Simulation summary

We ran r2SCAN+rVV10 on an unsupported 6-cation-layer (010) slab cleaved from ferroelectric o-HfO₂ (Pca21) (clean slab at -3% equibiaxial strain, polar axis along [001]) (remark: not checked against measurements; it may have no barrier to the lower form; only metastable) and found that its surface stress along the cell's 4.89 Å edge (positive if tensile) is 3.95 N/m, its surface stress perpendicular to the cell's 4.89 Å edge (positive if tensile) is 5.20 N/m and its magnitude of the shear surface stress along the cell's 4.89 Å edge is 0.01 N/m.